First-principles data

Crystal, Space group, Case, Method, Calculated E_gap [eV]
ScInGaAlS₆, R3, -1.5% biaxial strain in the (11-20) plane, DFT-PBE, 1.56